Relaxed structures from a DFT study of Sc on Hf's site next to Sr on Hf's site in HfZrO4 (Pc); polar orthorhombic phase, Hf and Zr in alternate (001) planes

They can include metastable forms, forms that only their symmetry keeps from distorting, and reference structures, such as a clean host or a free molecule. Many lattices were held, and may come from another functional. Learned potentials proposed many of the starting structures, and made any amorphous part.

A supercell with the defect (22 Hf, 96 O, 1 Sc, 1 Sr and 24 Zr atoms, net moment 1 μB), relaxed in HSE06:
144
Lattice="-5.2731 -10.1022 5.0861 -5.25 5.0511 -10.1482 5.2808 -5.0511 -10.1641" pbc="T T T"
Zr -0.136 -1.206 -17.78
O -1.431 -4.885 -16.488
O -1.41 0.232 -16.487
O -0.702 -2.178 -15.959
Hf -2.446 -6.217 -15.225
Hf 0.192 -3.871 -15.223
Hf -2.421 -1.185 -15.24
O -3.831 -5.251 -13.965
O -1.235 -4.857 -13.982
O -1.2 0.185 -13.98
O -3.811 -0.264 -13.932
O -4.559 -7.927 -13.413
O -1.9 -7.255 -13.446
O -4.566 -2.906 -13.368
O 0.73 -2.804 -13.449
O -1.913 -2.181 -13.415
Zr -2.796 -8.921 -12.666
Zr -5.416 -6.241 -12.688
Zr -0.135 -6.206 -12.723
Zr -2.77 -3.872 -12.702
Zr 2.507 -3.895 -12.724
Zr -0.14 -1.172 -12.695
Zr -2.799 1.187 -12.689
O -4.055 -10.288 -11.406
O -1.424 -9.923 -11.389
O 1.259 -5.264 -11.411
O -4.016 -5.248 -11.415
O -1.378 -4.871 -11.44
O 3.876 -4.86 -11.389
O -4.004 -0.201 -11.391
O -1.393 0.196 -11.429
O -3.395 -7.889 -10.882
O -6.113 -7.275 -10.883
O -0.719 -7.264 -10.893
O 1.937 -2.859 -10.921
O -0.701 -2.181 -10.856
O -3.314 2.181 -10.856
O -3.295 -2.879 -10.827
O -5.957 -2.18 -10.832
Hf -5.101 -8.933 -10.153
Hf 2.837 -6.258 -10.175
Hf -2.422 -6.246 -10.184
Hf -5.032 -3.855 -10.153
Hf 0.225 -3.872 -10.196
Hf -2.424 -1.15 -10.155
Hf -2.45 -11.286 -10.123
Hf 0.177 -8.925 -10.129
Hf -5.05 1.177 -10.115
O -1.174 0.174 -8.965
O -3.831 -10.246 -8.897
O -1.198 -9.915 -8.874
O -3.834 -5.27 -8.914
O 1.435 -5.249 -8.917
O -1.176 -4.87 -8.932
O 4.05 -4.859 -8.888
O -6.452 -4.842 -8.88
O -3.792 -0.185 -8.888
O -6.448 0.198 -8.866
O 0.773 -2.857 -8.452
O -7.183 -7.213 -8.368
O -1.924 -7.22 -8.365
O -1.924 -12.261 -8.325
O -4.575 -7.916 -8.347
O 0.685 -7.935 -8.311
O 3.317 -7.21 -8.31
O -4.505 -2.866 -8.349
O -7.182 -2.172 -8.321
O -4.531 2.182 -8.328
O -1.858 -2.156 -8.2
Zr -2.725 -3.926 -7.745
Zr 2.479 -3.924 -7.701
Zr -0.022 -1.09 -7.736
Zr -0.151 -11.287 -7.611
Zr -2.777 -8.907 -7.616
Zr 2.473 -8.914 -7.596
Zr -5.448 -6.256 -7.618
Zr -0.138 -6.228 -7.593
Zr -8.069 -3.842 -7.577
Zr -5.415 -1.168 -7.615
Zr -2.748 1.149 -7.564
O 1.302 -5.252 -6.362
O -1.398 -4.902 -6.375
O -4.136 -0.082 -6.408
O -1.2 0.214 -6.436
O -4.035 -10.265 -6.342
O 1.208 -10.284 -6.328
O -1.414 -9.903 -6.324
O -9.293 -5.23 -6.303
O -4.023 -5.218 -6.316
O -6.686 -4.872 -6.307
O 0.163 -2.324 -5.906
O -0.705 -12.289 -5.783
O -3.356 -7.865 -5.818
O 1.914 -7.927 -5.758
O -5.98 -7.218 -5.801
O -0.705 -7.231 -5.767
O -3.363 -3.308 -5.816
O -8.611 -2.858 -5.772
O 1.591 -2.654 -5.841
O -5.927 -2.189 -5.774
O -3.316 2.179 -5.77
Hf 0.173 -13.987 -5.073
Hf -2.435 -11.298 -5.093
Hf -5.077 -8.898 -5.104
Hf 0.175 -8.929 -5.062
Hf -2.448 -6.205 -5.056
Sr -2.476 -1.304 -5.068
Hf -7.743 -6.241 -5.039
Hf -5.201 -3.911 -4.997
Sc 0.185 -4.141 -4.941
O -3.809 -10.258 -3.849
O -1.201 -9.936 -3.806
O -3.895 -5.281 -3.791
O -9.116 -5.231 -3.792
O -6.512 -4.902 -3.757
O -1.261 -4.913 -3.768
O -3.96 -0.095 -3.745
O -1.133 0.227 -3.742
O -1.937 -12.285 -3.275
O -4.563 -7.945 -3.268
O -7.192 -7.255 -3.253
O -1.921 -7.232 -3.267
O -4.53 -2.851 -3.306
O 0.73 -2.916 -3.199
O -1.86 -2.242 -2.955
Zr -2.766 -8.891 -2.533
Zr -5.432 -6.272 -2.491
Zr -0.16 -6.253 -2.491
Zr -2.814 -3.906 -2.486
Zr -0.151 -1.213 -2.492
O -3.933 -10.243 -1.285
O -1.348 -9.864 -1.251
O -4.066 -5.238 -1.225
O -1.402 -4.872 -1.224
O -3.343 -7.884 -0.716
O -5.98 -7.235 -0.669
O -3.36 -2.896 -0.649
O -0.659 -2.15 -0.566
Hf -2.409 -11.133 0.026
Hf -5.093 -8.947 0.008
Hf -2.463 -6.219 0.036
O -3.825 -10.266 1.273
O -3.838 -5.228 1.288
O -4.548 -7.898 1.825
